Simulation summary

LiCdSn (P6₃/mmc) was studied in DFT-PBEsol (remark: doubtful), where its N(E) within ~0.2 eV of E_F equals 0.373 states/eV per atom.